First-principles data

Task: estimate the r²SCAN result for MoNd2C2 (space group P4_2/mnm, tetragonal).
Answer: Nd 5d projected DOS at the Fermi level (states/eV per Nd atom) 0.42, Mo 4d projected DOS at the Fermi level (states/eV per Mo atom) 0.78 and C 2p projected DOS at the Fermi level (states/eV per C atom) 0.13

Q: What does HSE give for RhBaS2 (space group Cmcm, orthorhombic)?
A: The largest magnitude of the magnetisation integrated over one Rh-centred atomic sphere is 0.23 Bohr magnetons.

Task: estimate the r²SCAN result for GaIn2Pt9 (space group P4/mmm, tetragonal).
Answer: absorption cross section per unit volume of a small sphere in water from 400 to 700 nm 11 μm²/μm³ and absorption cross section per unit volume of a small sphere in water from 700 to 1350 nm 3.8 μm²/μm³

Task: estimate the r²SCAN result for Al5RhCo4 (space group P4/mmm, tetragonal).
Answer: mean Bader charge on cobalt atoms -1.99 e, mean Bader charge on rhodium atoms -2.14 e and mean Bader charge on aluminum atoms 2.02 e

Task: estimate the r²SCAN result for Ag6La2Ca (space group P6/mmm, hexagonal).
Answer: Ca 3d projected DOS at the Fermi level (states/eV per Ca atom) 0.54, La 5d projected DOS at the Fermi level (states/eV per La atom) 1.57, La 4f projected DOS at the Fermi level (states/eV per La atom) 0.18 and Ag 4d projected DOS at the Fermi level (states/eV per Ag atom) 0.046

Task: estimate the r²SCAN result for Zn2Cu2Sr (space group I4/mmm, tetragonal).
Answer: Sr 4d projected DOS at the Fermi level (states/eV per Sr atom) 0.77, Cu 3d projected DOS at the Fermi level (states/eV per Cu atom) 0.073 and Zn 3d projected DOS at the Fermi level (states/eV per Zn atom) 0.006

Q: What does r²SCAN give for BiNi6Sc12 (space group Im-3, cubic)?
A: The interband contribution to ε2 at 0.5 eV is 28, the interband contribution to ε2 at 0.75 eV is 50, the interband contribution to ε2 at 1 eV is 36, the interband contribution to ε2 at 1.25 eV is 34, the interband contribution to ε2 at 1.5 eV is 21 and the interband contribution to ε2 at 2 eV is 23.

Task: estimate the r²SCAN result for BaSrCaWO6 (space group Cm).
Answer: barium 5p occupation number per atom 5.9, barium 5p band centre (filled states only, valence band top at zero) -10.35 eV, tungsten 5d occupation number per atom 3.0, tungsten 5d band centre (filled states only, valence band top at zero) -3.80 eV, oxygen 2p occupation number per atom 5.1 and oxygen 2p band centre (filled states only, valence band top at zero) -1.75 eV